r2SCAN meta-GGA predicts that substitutional potassium on the yttrium site in trigonal yttrium oxyfluoride (remark: this charge state isn't settled) has a shortest K–F separation, defect charge +3 of 2.50 Å and an off-center distance of the K dopant, charge state +3 of 0.10 Å.